HSE06 on r2SCAN+rVV10 geometries run on Al₀.₆₇Sc₀.₃₃N in the flat-layer P6_3/mmc-type hexagonal structure (planarity imposed), 16.7% of cation sites occupied by Y, clamped to the wurtzite phase's (0001) plane at +2% biaxial strain, one quasi-random Al24Sc16Y8N48 cell (remark: this method missed its lab check) finished: calculated band gap (counting any defect levels) = 2.05 eV
r2SCAN+rVV10 run on anatase TiO₂:Nd (2 Nd replacing Ti, 1 O vacancy, 16-formula-unit cell), lowest arrangement found, stress-free, space group P1, the ideal anatase cell's axes a ≤ b (remark: not checked against measurements; the anatase cell is partly reconstructed; an anion lies between two sites, so this means little; functionals give different space groups; the cell is polar, so this may be a frozen ferroelectric's response; includes local shifts around the defects) finished: ionic polarization calculated from formal charges = 15.7 μC/cm²
ωB97M-V//r2SCAN+rVV10 run on fluorinated wurtzite ZnO(10-10), with 11.9 F per nm², ligand transfer F* + SiHCl3 → Cl* + SiHFCl2, which hands Cl to a top Zn atom (originally bonded to 4 F and 1 O), 1.34 nm² cell (remark: r2SCAN+rVV10 missed its lab check on barriers; a higher saddle may lie on the way; a more strongly bound state lies off this path; includes a rearrangement after desorption; the saddle covers only a later part of the step; the surface is metastable, as it has a lower form) finished: E_a,overall (largest rise from any state to a later one, incl. desorption) = 0.43 eV
r2SCAN run on an O vacancy with added 2 H near the interface of nitrided SiO2 on the polar faces of 4H-SiC, 0.6 Å into the amorphous SiO2 from interface 2, the C face, (000-1), of 4H-SiC against nitrided SiO2 (remark: one site in one model; its depth differs with its charge; this method missed its lab check) finished: Si–H bond length in charge state 0 = 1.470 Å, harmonic wavenumber of the Si-H stretching vibration for charge state 0 = 2282 1/cm, Si-H stretch wavenumber with anharmonic correction, charge 0 = 2215 1/cm, harmonic Si–deuterium stretch wavenumber, q = 0 = 1642 1/cm, anharmonic Si–D stretching-mode wavenumber (q = 0) = 1607 1/cm
r2SCAN run on amorphous gallium zinc oxide with an atomic Ga:Zn ratio of 5:1, Ga atom (bonded to 5 O; 3.78 Å from the defect) at an O vacancy with one H 2.2 Å away (charge -1; as H on metal; the missing O was bonded to 2 Ga and 1 Zn; the metals nearest to the vacant site are Ga at 1.6 Å, Ga at 1.7 Å, Zn at 2.4 Å, Ga at 3.0 Å and Ga at 3.1 Å) (remark: such values missed their lab check; a learned potential made the glass; metals trap two of the electrons) finished: ⁷¹Ga C_Q = 16.6 MHz, quadrupole asymmetry parameter η = 0.57
harmonic transition-state theory on RPBE//rev-vdW-DF2 run on decomposition of adsorbed Co(PF₃)₂ to adsorbed Co(PF₃) and adsorbed PF₃ on Co/Si-terminated CoSi₂(110) finished: log₁₀ of the forward rate constant k_f (s⁻¹) at 200 °C = 8.0, log₁₀ of the forward rate constant k_f (s⁻¹) at 300 °C = 8.9, log₁₀ of the forward rate constant k_f (s⁻¹) at 400 °C = 9.5, log10 of the reverse rate constant in s⁻¹ at 300 °C, per site at unit coverages = -5.4
DD-PBE0 on HSE06 geometries run on hafnium silicate [I4₁/amd], Ti substituting for Hf paired with the Si vacancy, charge -1, spin 1/2, about C2v symmetry, nucleus: Hf with 8 O at 2.10 to 2.26 Å, 4.78 Å from the atom with the most spin, mean of 2 alike finished: Voronoi atomic spin population ρ = -0.001 electrons
r2SCAN run on indium phosphide [F4̄3m], ordered alloy with Cd substituting for 1 of 8 In atoms, neutral In7CdP8 cell of symmetry F-43m, in shear on (111) along [11-2], other stresses relaxed finished: energy increase ΔE relative to the unsheared crystal at 21% shear strain = 61.0 meV per atom, energy increase ΔE relative to the unsheared crystal at 24.5% shear strain = 80.8 meV per atom, energy increase ΔE relative to the unsheared crystal at 28% shear strain = 102.4 meV per atom, energy increase ΔE relative to the unsheared crystal at 31.5% shear strain = 125.5 meV per atom, energy increase ΔE relative to the unsheared crystal at 35% shear strain = 149.6 meV per atom, energy increase ΔE relative to the unsheared crystal at 38.5% shear strain = 174.6 meV per atom